Computed values

Task: estimate the TASK result for orthorhombic CdPt$_2$Ca$_2$ (space group Immm) (remark: not checked against measurements).
Answer: total Fermi surface area, summed over both spins 20.8 Å⁻², average Fermi velocity 8.26 ×10⁵ m/s and electronic density of states at the Fermi energy, N(E$_F$) 0.371 states/(eV atom)

Q: What does DFT-PBEsol give for orthorhombic GaPtSc (space group Pnma) (remark: not checked against measurements)?
A: The total Fermi surface area, summed over both spins is 23.1 Å⁻², the average Fermi velocity is 5.72 ×10⁵ m/s and the electronic density of states at the Fermi energy, N(E$_F$) is 0.456 states/(eV atom).

Q: What does TASK give for hexagonal Laves phase Os$_2$Y (remark: not checked against measurements; the lattice has imaginary phonons at 295 K in one or more functionals)?
A: The total Fermi surface area, summed over both spins is 28.7 Å⁻², the average Fermi velocity is 3.72 ×10⁵ m/s and the electronic density of states at the Fermi energy, N(E$_F$) is 1.03 states/(eV atom).